HSE run on Si(001)/SiO2 interface (model A) with Si hopping via O-Si⁴⁺-O around site 31 (θ(Si-O-Si) = 161°, 148°) finished: formation energy referenced to the atom in crystalline Si = 4.63 eV, energy difference for the hop (final minus initial) = -0.870 eV